Pb2MgWO6 (Fm-3m), (210) surface, ending in half a plane of Pb2O2 over MgWO4; r²SCAN; outer atoms move out from slab middle (O) 0.58 Å; outer atoms move out from slab middle (Pb) -0.24 Å
Na2PdCl4 (#130), (101) surface plane, Cl termination above Cl, from the bulk band edges; r²SCAN; electron affinity 4.87 eV